Computed values

polar Pca2₁ phase of ZrO2 with 3.12 cat.% Ti, 0 GPa, Zr31TiO64 quasirandom supercell, single configuration by DFT-r2SCAN (remark: not checked against measurements) => a-axis lattice constant 5.286 Å, cell length b 5.062 Å, unit-cell edge c 5.090 Å
amorphous 4:2:3 indium-gallium-zinc oxide, Ga atom (bonded to 4 O at 1.84 to 1.86 Å), melt-quench model no. 6, without defects by r²SCAN with semicore states (remark: such values missed their lab check; a learned potential made the glass) => C_Q (e²qQ/h) of ⁷¹Ga 17.6 MHz
monoclinic HfO2, F at the O position, charge 0, spin 1/2, on the O site with 3 Hf at a mean 2.08 Å, about C1 symmetry, nucleus: Hf with 7 O at 2.04 to 2.25 Å, 3.53 Å from the atom with the most spin by r²SCAN on HSE06 geometries (remark: hardly checked against measurements for such a metal; the orbital term is left out, and may be large; the isotropic part lacks core polarization) => isotropic hyperfine coupling constant of ¹⁷⁷Hf 8.97 MHz, ¹⁷⁷Hf anisotropic hyperfine parameter b (A∥ = a + 2b) -0.34 MHz
clean W(110) surface, reaction WCl5 → WCl5* (between the inhibitors) at a full inhibitor layer of bis(dimethylamino)dimethylsilane (bound by SiMe2(NMe2)2 → SiC4H12N* + C2H6N*; 1.3 per nm²), supercell area of 1.48 nm² by r²SCAN+rVV10 (remark: not checked against measurements) => E(adsorbed products) − E(separated reactants) -3.65 eV
the aqueous equilibrium [TiOF(OH)3]²⁻ + HF ⇌ [TiOF2(OH)2]²⁻ + H2O by DLPNO-CCSD(T)/CBS//B3LYP-D4 plus ωB97M-V/SMD solvation with no outer waters (remark: not checked against measurements, and ωB97M-V/SMD's mean absolute error on binding constants is 8.1 log units) => log_10 K (25 °C) 11.5
the reaction cyclo[CCCH(O)CHCHCH]* → CHCHCHCCCHO* on Ir(211) by rev-vdW-DF2 (remark: this method missed its lab check) => forward barrier E_a,fwd, referenced to the adsorbed reactant 0.84 eV
gaseous Hf(MeCp), name: (methylcyclopentadienyl)hafnium by ωB97M-V//ωB97X-D3(BJ) (remark: spin-contaminated) => Hf(5d) character of the hole left by vertical ionisation 70 %, Hf(6s) character of the hole left by vertical ionisation 14 %, C(2p) character of the hole left by vertical ionisation 8 %, portion of the vertically ionised orbital falling outside the shells occupied in the free atoms 7 %, RMS radius of the orbital vacated by vertical ionization 1.6 Å
third transition state in the aqueous cleavage of the Si-O bond of SiF3-OSi(OH)F2 (a cluster model of SiO2) by F⁻, 3 further explicit waters, etchant at 1 mol/L, associative path; at this point: H transfer by B3LYP-D4/C-PCM => Si–O distance to the leaving group 1.969 Å, imaginary-mode frequency ν_i (magnitude) 500 cm^-1
splitting of a free, rearranged IrOBr4⁺ ion into neutral IrOBr3 and a singly charged bromine cation by ωB97M-V//ωB97X-D3(BJ) (remark: not checked against measurements) => 0 K dissociation energy 3.29 eV
amorphous Si3N4 with 4.3 NH2 and 4.3 NH per nm², reaction [C5H9O2]* + MoCl5 → Cl* + [C5H9O2]MoCl4 at a full inhibitor layer of pivalic acid (bound by tBuCOOH + NH2* → C5H9O2* + NH3; 3.4 per nm²), 1.16 nm² cell, gas at 10 Pa by transition-state theory on r²SCAN+rVV10 (remark: not checked against measurements; from a constrained structure, not a true saddle; its edge-sharing tetrahedra may be unusually reactive; one patch of a glass that a learned potential made; the final products' energy is unknown; the slab has a lower form; with estimated vibrations) => log10 of the net turnover frequency in s⁻¹ at 250 °C, neglecting competing reactions -51.4, log10 of the net turnover frequency in s⁻¹ at 400 °C, neglecting competing reactions -40.4, log10 of the net turnover frequency in s⁻¹ at 550 °C, neglecting competing reactions -33.4
gas-phase dissociation SiCl2(OiPr) → SiCl2 + OiPr by r²SCAN-D4//ωB97X-D3(BJ) (remark: not checked against measurements) => D_0 3.22 eV
clean Si0.75Ge0.25(001)-2×1, band of the antisymmetric stretch of H bonded to two Si (one mode per cell) at the reacting site after the step Si2H6(g) → Si2H5* + H* (at the two atoms of one dimer (bare Si and bare Si)), simulation cell of 2.4 nm² by DFT-PBEsol (remark: not checked against measurements; the product may have lower forms; rough, from few k-points) => total in-plane IR intensity per cell (both components added) 800 km/mol
polar orthorhombic (Pca21) Hf0.5Zr0.5O2 with Yb on 6.25% of the cation sites and compensating vacancies on 1.56% of the O sites, stress-free, one quasi-random Hf15Zr15Yb2O63 cell, single domain, axis 1 the long one and 3 along the polarization as counted from fluorite by DFT (LDA) (remark: not checked against measurements) => stiffness matrix element C44 85 GPa, stiffness matrix element C55 86 GPa, stiffness matrix element C66 122 GPa
CH3CCHC(C)O* dissociation to CH3CCHCC* + O* at the (321) surface of molybdenum by optB88-vdW//rev-vdW-DF2 (remark: the same calculation in rev-vdW-DF2 missed its lab check) => forward barrier E_a,fwd, referenced to the adsorbed reactant 0.59 eV
elementary step CH3CHCH2* → CH2CHCH2* + H* on CH3C-covered Rh(111) with 4.0 preadsorbed CH3C per nm², A = 1.01 nm² by rev-vdW-DF2 (remark: this method missed its lab check on clean surfaces' barriers) => forward barrier E_a,fwd, referenced to the adsorbed reactant 0.39 eV, E_a,rev (from separately adsorbed products) 0.86 eV, transition-state destabilisation relative to the clean surface, both energies referenced to the gas (positive = less stable) 0.25 eV
gaseous CoOCl2⁺, quintet, rearranged, cation of: dichlorooxocobalt by ωB97X-D3(BJ) => harmonic wavenumber of normal mode 1 of 6 in order of increasing frequency 63 cm^-1, harmonic wavenumber of normal mode 2 of 6 in order of increasing frequency 76 cm^-1, harmonic wavenumber of normal mode 3 of 6 in order of increasing frequency 105 cm^-1, harmonic wavenumber of normal mode 4 of 6 in order of increasing frequency 249 cm^-1, harmonic wavenumber of normal mode 5 of 6 in order of increasing frequency 569 cm^-1, harmonic wavenumber of normal mode 6 of 6 in order of increasing frequency 795 cm^-1
c-Si, substitutional Co impurity, charge -1, spin 1, about Cs symmetry, nucleus: Si with 4 Si at 2.35 to 2.36 Å, 5.93 Å from the atom with the most spin, mean of 4 alike by DFT-HSE06 => spin-up minus spin-down electron count in the atom's Voronoi cell 0.011 electrons, N_s↑ − N_s↓ in the atom's PAW sphere 0.001 electrons, local p-channel spin population (PAW-sphere projection) 0.004 electrons
amorphous 4:1:1 indium-gallium-zinc oxide, O atom (bonded to 3 In and 1 Ga; 2.68 Å from the defect) at an O vacancy holding one H (charge +1; as H on metal; the missing O was bonded to 4 In; nearest metals In at 2.0 Å, In at 2.1 Å, In at 2.2 Å, In at 2.8 Å and In at 3.7 Å) by DFT-r2SCAN (remark: not checked against measurements; a learned potential made the glass; without the cell's charged background, about 0.2 eV higher per unit of positive charge; with the core hole its sign may differ) => O 1s binding energy shift in the initial-state approximation, relative to the O mean in the pristine film 0.11 eV, O 1s binding energy shift in the initial-state approximation, relative to the same atom without the defect -0.05 eV
aqueous-phase [WO2(C2H4NO2)(C2H5NO2)(OH)], distorted octahedral, singlet, ligand bound by 1 amine N and 2 carboxyl O, protonated at amine N; ligand, in any protonation state: glycinate by B3LYP-D4/C-PCM with no outer waters => distance from the most positive H to its bonded O atom 0.971 Å, zero point energy E_ZP 455.5 kJ mol⁻¹, co-ordination number of the tungsten centre 6
Ga1 In1 O4 Zn1 in No. 10, N at the O position, Ga and Zn ordered in rows, charge -1, Cs symmetry, local vibrational mode: the 2nd highest of 2 by HSE06 at r²SCAN's lattice (remark: its lab check passed, but had no case like this; may lie within the host's longitudinal optical band) => harmonic vibrational frequency 714 cm^-1
vacant Ti site on the Si/Ti-terminated (001) facet of TiSi (structure type FeB), non-reconstructed surface, lowest-γ termination by DFT-r2SCAN (remark: not checked against measurements; may include the magnetism of the slab's underside; uses lower magnetic states in which it wasn't relaxed; this ideal face wouldn't be stable in equilibrium) => Vineyard attempt frequency along [010] 39 THz, ν_imag at the saddle point (magnitude), along [010] 3.1 THz
α-cristobalite SiO2(101) with 4.9 single silanols per nm², surface O atom (bonded to H and Si, and to Hf of the adsorbate; donating an H bond to O; level with the adsorbate-free surface's top heavy atom) beside the adsorbed product of the step O-HfCl3* + H2 → O-HfHCl2* + HCl (earlier: HfCl4 binds at O-H and loses Cl as HCl), coverage 0.61 per nm² by r²SCAN on r²SCAN+rVV10 geometries (remark: the product may have lower forms) => O Bader charge (ground state) -1.48 e, Bader charge on core-ionised O, counting the hole's positive charge -0.92 e
gaseous Mo(O)Me, name: methyloxomolybdenum by ωB97X-D3(BJ) => Mo–O distance 1.664 Å, Mo–C distance 2.124 Å, C-Mo-O bond angle 125 degrees
Cu in Fm-3m, Mo-H pair (Mo on Cu's site and interstitial H), 108-site supercell by PBEsol on rescaled r²SCAN geometries (remark: not checked against measurements; only an order of magnitude, with no vibrational entropy) => equilibrium log₁₀[c_pair/(c_1 c_2)] in dilute solution at 100 °C (c_1 and c_2 for unpaired atoms, all concentrations per host atom) 3.5, equilibrium log₁₀[c_pair/(c_1 c_2)] in dilute solution at 400 °C (c_1 and c_2 for unpaired atoms, all concentrations per host atom) 2.4